Simulation summary

- free-standing wz-ZnO(10-10) (bulk space group P6_3mc, thickness of 6 cation layers), 2×1 cell, with 1 × (3 O replaced by 2 N) on each face per 34 Å² cell: one-shot HSE06 on r2SCAN+rVV10 orbitals and geometries (remark: not checked against measurements; the k-mesh can miss a band edge) χ (bulk CBM, two-surface average) 4.16 eV
- AlCl3 adsorbed on bare Cu2O(111), coverage 0.81 per nm², intact: r2SCAN+rVV10 (remark: distant slab atoms move, so it may depend on the cell's size; the surface is metastable, as it has a lower form) net charge of the adsorbed species by Bader partitioning 0.22 e, shift in the local vacuum level above the surface upon adsorption 0.09 eV